Computed values

SnSb2O7 in P21/c; r2SCAN+rVV10; calculated density 6.79 g/cm3; signed distance to the hull of all other phases (positive above) 47 meV atom⁻¹; E_coh 4.48 eV atom⁻¹
VAsO5 in P1; DFT (r2SCAN); optical dielectric constant calculated with r2SCAN 3.75
Rh2O3 in Immm; DFT (r2SCAN); cell volume per atom 11 Å3/atom
AuCsGeS₄ in P4₂/mnm, no. 136; DFT (r2SCAN); E_form -0.7 eV atom⁻¹